Calculated properties

Formula & Symmetry & Case & Functional & B$_{0}$ [GPa] \\
\hline
V$_{6}$AgAu & Pm$\bar{3}$ & - & PET-MAD-S 1.6 (machine-learned potential) & 173 \\
Ga$_{3}$BP$_{4}$ & I$\bar{4}$2m & I-42m order & PET-OMAD-S (machine-learned potential) & 95 \\
NiAgCu$_{2}$Al$_{6}$ & P3m1 & - & PET-OMat-S (machine-learned potential) & 105 \\
Mo$_{2}$Ni$_{7}$ & C2/m & - & SevenNet-l3i5 (machine-learned potential) & 205 \\
Zr$_{2}$Co$_{3}$Ni & R$\bar{3}$m & - & SevenNet-l3i5 (machine-learned potential) & 176 \\
CaPt$_{2}$ZnGa & P4/nmm & - & PET-OMat-S (machine-learned potential) & 101 \\
Ba$_{2}$LiAg$_{3}$Sn$_{4}$ & P$\bar{4}$m2 & - & PET-OMat-S (machine-learned potential) & 43 \\
Rh$_{8}$Li$_{3}$ZnGe$_{4}$ & I4/mmm & - & MACE-MPA-0 (machine-learned potential) & 137 \\
Ca$_{2}$SeF$_{2}$ & P$\bar{3}$m1 & - & DFT-PBEsol & 65 \\
MgPt$_{5}$Sn & P4/mmm & - & DFT-PBEsol & 189 \\
Ir$_{7}$In & Fm$\bar{3}$m & - & PET-OMAD-S (machine-learned potential) & 291 \\
Y$_{2}$ScAlO$_{6}$ & C2/m & - & DFT-PBEsol & 181 \\